Computed values

With r2SCAN with a full core hole, we obtain for an O atom (neighbours Ga at 1.91 Å (which has 4 O), Zn at 2.08 Å (5 O), In at 2.16 Å (6 O), In at 2.16 Å (5 O)) in low-density a-InGaZnO<sub>4</sub> model with ρ = 5.24 g·cm⁻³ (quenched structure 6, no defects, broadening of 1 eV, energy axis shifted so the ZnO peak matches experiment) (remark: such values missed their lab check; a learned potential made the glass) a X-ray absorption onset E<sub>onset</sub> at the O K edge (0.25 Mb criterion) of 532.05 eV, a center of gravity of the O K-edge absorption from 528 to 548 eV of 538.74 eV, an O K-edge XAS peak position (1st of 4 peaks) of 533.5 eV, an O K-edge XAS peak position (peak 2 of 4) of 536.4 eV, a position of the 3rd of 4 oxygen K-edge X-ray absorption peaks of 538.5 eV and a 4th peak energy in O K-XANES (of 4 peaks) of 545.8 eV.